Ba$_2$ThO$_4$ [P2$_1$/c, monoclinic], spin polarisation off
functional: r2SCAN meta-GGA
ΔH$_f$: -3.37 eV atom⁻¹

Au$_2$WSe$_4$ [I$\bar{4}$2m, tetragonal]
functional: r2SCAN+rVV10
ΔH$_f$: -0.16 eV atom⁻¹

NdSbTe [P4/nmm]
functional: GGA-PBEsol
ΔH$_f$: -1.21 eV atom⁻¹

Fe$_2$TiVO$_6$ [P1, triclinic]
functional: r2SCAN+U
ΔH$_f$: -2.34 eV atom⁻¹

sodium ozonide (NaO$_3$) [Pmmn, orthorhombic]
functional: r2SCAN+rVV10
ΔH$_f$: -0.63 eV atom⁻¹

NaTlCr$_2$O$_4$ [C2/m, monoclinic]
functional: GGA-PBE
ΔH$_f$: -1.54 eV atom⁻¹

Cs$_3$BiF$_6$ [P2$_1$/c, monoclinic]
functional: GGA-PBE
ΔH$_f$: -2.65 eV atom⁻¹

LaLuS$_3$ [Pnma, orthorhombic]
functional: r2SCAN meta-GGA
ΔH$_f$: -2.44 eV atom⁻¹